DFT results

Q: What does AM05 give for Ge5SSe4 (C2/m)?
A: The average volume per atom is 21.1 Å^3/atom.